Computed values

At the r2SCAN meta-GGA level, rhombohedral CaNbO3 (No. 161) shows a density of 4.84 g/cm³, an energy above competing phases of 84 meV/atom, a cohesive energy of 6.44 eV/atom and a states at Fermi level of 0.32 per eV per atom. At the HSE06 hybrid DFT level, MoSiO4 (C2/m) shows a computed band gap of 0.84 eV. According to r2SCAN+rVV10, tetragonal MgV2Se4 (No. 119) has a formation energy of -1.06 eV per atom. At the r2SCAN+rVV10 level, monoclinic BiRh3S6 (No. 7) shows a volume of 18.6 Å³ per atom. At the r2SCAN+rVV10 level, monoclinic NiTi2Te5 (No. 11) shows a volume of 25.8 Å³ per atom. According to r2SCANh, LiAgBeSiS4 (I-4) has a computed least direct gap of 3.94 eV, a computed band gap with spin-orbit coupling of 3.48 eV, a density of 3.16 g/cm³ and an energy above competing phases of -2 meV/atom. At the r2SCAN meta-GGA level, tetragonal Ba5NiO2 (No. 139) (remark: the magnetic order is undecided) shows a net magnetic moment of 0.18 μB per atom. At the HSE06 hybrid DFT level, Zn2GaSbN4 (I-4) shows a computed band gap of 1.81 eV. At the r2SCAN+U level, monoclinic SrFe2SiO5 (No. 14) shows a net magnetic moment of 0.00 μB per atom. At the r2SCAN meta-GGA level, Sc5InN4 (P63/mmc) (no spin) shows a formation energy of -1.86 eV per atom. At the r2SCAN meta-GGA level, tetragonal Ta2Cr3C2 (No. 139) shows a density of 10.40 g/cm³, a cohesive energy of 6.27 eV/atom and a states at Fermi level of 0.297 per eV per atom. At the PBEsol+DMFT at 600 K with U = 7 eV and a fixed double counting level, orthorhombic Ni6Pd8In (No. 69) (u: 7.0, double counting: fixed, kelvin: 600) shows a magnetic ions' share of the states at the poorer edge of the gap by DMFT, taken as 0 if there is no gap or a wide band sets it of 0.00 %.